r²SCAN predicts that an O atom (neighbours Zn at 1.86 Å (which has 3 O), Ga at 1.90 Å (4 O), Ga at 1.90 Å (4 O); 3.92 Å from the defect) at an O vacancy (charge +2; the missing O was bonded to 2 Ga and 1 Zn; nearest metals Ga at 2.0 Å, Ga at 2.3 Å, Zn at 2.5 Å, Ga at 3.1 Å and Ga at 3.4 Å) in amorphous gallium-zinc oxide (2:1 Ga:Zn) (remark: not checked against measurements; a learned potential made the glass; includes a lasting rearrangement of the glass; without the cell's charged background, about 0.2 eV higher per unit of positive charge; with the core hole its sign may differ) has an initial-state O 1s binding-energy shift (relative to its element's mean in the defect-free film) of 0.70 eV and an initial-state O 1s binding-energy shift (relative to the same atom without the defect) of 1.15 eV.